When the band of the antisymmetric C-H stretch of CH3 bonded to N (mixed with the antisymmetric C-H stretch of CH3 bonded to C; the higher in wavenumber of 2 such; 2 modes per cell) at the reacting site before the step (O)2Hf(NEtMe)2* + H2O → (O)2Hf(NEtMe)(OH)* + HNEtMe (earlier: Hf(NEtMe)4 binds at O-H and loses NEtMe as HNEtMe, then the grafted group loses NEtMe as HNEtMe to another O-H) on amorphous SiO2 with 4.1 OH per nm² (1.5 nm² cell) is calculated with r2SCAN+rVV10 (remark: one small patch, and a learned potential made the glass), the mean length of the stretching bonds is 1.093 Å, the Cartesian force constant between the bond's two atoms (along the bond) is 29.8 eV/Å² and the share of the named motion in the band is 77 %.